Formula  Space group  Functional  Result
GaRhTi₂  Cmmm  DFT (r2SCAN)  Im ε_inter at ħω = 0.5 eV 55; Im ε_inter at ħω = 0.75 eV 37; Im ε_inter at ħω = 1 eV 35; Im ε_inter at ħω = 1.25 eV 31; Im ε_inter at ħω = 1.5 eV 24; Im ε_inter at ħω = 2 eV 26
Ni₂NpSi₂  I4/mmm  DFT (r2SCAN)  Im ε_inter at ħω = 0.5 eV 60; Im ε_inter at ħω = 0.75 eV 44; Im ε_inter at ħω = 1 eV 27; Im ε_inter at ħω = 1.25 eV 17; Im ε_inter at ħω = 1.5 eV 14; Im ε_inter at ħω = 2 eV 14
Al₂Pd₈Sn  Immm  DFT (r2SCAN)  Im ε_inter at ħω = 3 eV 8.8; Im ε_inter at ħω = 5 eV 5.0
Au₁₄GaMg  P4/mmm  DFT (r2SCAN)  Im ε_inter at ħω = 3 eV 9.2; Im ε_inter at ħω = 5 eV 4.7
ZrTeSe2  P21/m  r2SCAN+rVV10  Im ε_inter at ħω = 0.5 eV 0.66; Im ε_inter at ħω = 0.75 eV 2.6; Im ε_inter at ħω = 1 eV 3.5; Im ε_inter at ħω = 1.25 eV 7.4; Im ε_inter at ħω = 1.5 eV 11; Im ε_inter at ħω = 2 eV 12
LaPt₂Ti₂  I4/mmm  DFT (r2SCAN)  Im ε_inter at ħω = 3 eV 9.3; Im ε_inter at ħω = 5 eV 13
Ga₂Mg₃Rh  Immm  DFT (r2SCAN)  Im ε_inter at ħω = 3 eV 15; Im ε_inter at ħω = 5 eV 5.2
Ag₂Mg₆Sr  P4/mmm  DFT (r2SCAN)  Im ε_inter at ħω = 0.5 eV 107; Im ε_inter at ħω = 0.75 eV 44; Im ε_inter at ħω = 1 eV 35; Im ε_inter at ħω = 1.25 eV 22; Im ε_inter at ħω = 1.5 eV 14; Im ε_inter at ħω = 2 eV 12
Au₃MgZn₃  R3̄  DFT (r2SCAN)  Im ε_inter at ħω = 0.5 eV 76; Im ε_inter at ħω = 0.75 eV 53; Im ε_inter at ħω = 1 eV 37; Im ε_inter at ħω = 1.25 eV 32; Im ε_inter at ħω = 1.5 eV 29; Im ε_inter at ħω = 2 eV 25
RhRuScY  P4mm  DFT (r2SCAN)  Im ε_inter at ħω = 3 eV 10; Im ε_inter at ħω = 5 eV 10
ordered SrZn₂Ga₀.₅Al₁.₅  P4̄m2  DFT (r2SCAN)  Im ε_inter at ħω = 3 eV 16; Im ε_inter at ħω = 5 eV 4.1
Ga₆PdY₂  Fm3̄m  DFT (r2SCAN)  Im ε_inter at ħω = 3 eV 20; Im ε_inter at ħω = 5 eV 9.6
Ga₂RhZn  Cmcm  DFT (r2SCAN)  Im ε_inter at ħω = 0.5 eV 34; Im ε_inter at ħω = 0.75 eV 21; Im ε_inter at ħω = 1 eV 24; Im ε_inter at ħω = 1.25 eV 23; Im ε_inter at ħω = 1.5 eV 25; Im ε_inter at ħω = 2 eV 15
B₄Ca₂Co₂IrRh₂  Fmmm  DFT (r2SCAN)  Im ε_inter at ħω = 3 eV 9.9; Im ε_inter at ħω = 5 eV 6.9
Mg₅Pt₆Ti  Immm  DFT (r2SCAN)  Im ε_inter at ħω = 3 eV 13; Im ε_inter at ħω = 5 eV 6.2
CuSnY₂  Amm2  DFT (r2SCAN)  Im ε_inter at ħω = 0.5 eV 36; Im ε_inter at ħω = 0.75 eV 29; Im ε_inter at ħω = 1 eV 23; Im ε_inter at ħω = 1.25 eV 23; Im ε_inter at ħω = 1.5 eV 16; Im ε_inter at ħω = 2 eV 15
In₄LaPt₄  P6₃/mmc  DFT (r2SCAN)  Im ε_inter at ħω = 0.5 eV 68; Im ε_inter at ħω = 0.75 eV 43; Im ε_inter at ħω = 1 eV 34; Im ε_inter at ħω = 1.25 eV 25; Im ε_inter at ħω = 1.5 eV 23; Im ε_inter at ħω = 2 eV 12
Au₄Ga₇La₃  C2/m  DFT (r2SCAN)  Im ε_inter at ħω = 0.5 eV 89; Im ε_inter at ħω = 0.75 eV 66; Im ε_inter at ħω = 1 eV 50; Im ε_inter at ħω = 1.25 eV 42; Im ε_inter at ħω = 1.5 eV 34; Im ε_inter at ħω = 2 eV 20
Cr₂GaSe₄  Fd3̄m  DFT (r2SCAN)  Im ε_inter at ħω = 3 eV 4.9; Im ε_inter at ħω = 5 eV 7.1
Ni₅Si₃  Cmmm  DFT (r2SCAN)  Im ε_inter at ħω = 0.5 eV 35; Im ε_inter at ħω = 0.75 eV 18; Im ε_inter at ħω = 1 eV 15; Im ε_inter at ħω = 1.25 eV 15; Im ε_inter at ħω = 1.5 eV 14; Im ε_inter at ħω = 2 eV 17
NiRh2  P4/nmm  DFT (r2SCAN)  Im ε_inter at ħω = 3 eV 15; Im ε_inter at ħω = 5 eV 4.3
C₃InY₃  Pmma  DFT (r2SCAN)  Im ε_inter at ħω = 3 eV 9.7; Im ε_inter at ħω = 5 eV 7.2
Al₁₃Os₄  C2/m  DFT (r2SCAN)  Im ε_inter at ħω = 3 eV 12; Im ε_inter at ħω = 5 eV 18
Ag₂Pd₅Sb  I4/mmm  DFT (r2SCAN)  Im ε_inter at ħω = 0.5 eV 48; Im ε_inter at ħω = 0.75 eV 41; Im ε_inter at ħω = 1 eV 44; Im ε_inter at ħω = 1.25 eV 45; Im ε_inter at ħω = 1.5 eV 31; Im ε_inter at ħω = 2 eV 19